silicon [C2/m], (001) facet, film thickness: 4.7 Å, termination: H | vdW-DF-C09 | electron affinity (EA) 3.46 eV
alpha-cristobalite GeO2 [P41212], Bi substituting for Ge, 1 in 8 | RPBE | net μ_spin per cell 1 Bohr magnetons | largest local magnetic moment (spin contribution) 0.244 Bohr magnetons
zinc-blende gallium nitride, (110) facet, 11.3 Å thick layer | r2SCAN meta-GGA | electron affinity (EA) 3.99 eV; vs experimental value: GaN (P63mc): electron affinity = 4 eV
ordered Ge1.5Si1.5C [P3m1], neutral Si vacancy (site 1 of 3), supercell of 32 atoms | GFN1-xTB (tight binding) | density of states N(E) averaged over approximately EF ± 0.4 eV 0.191 states/eV per atom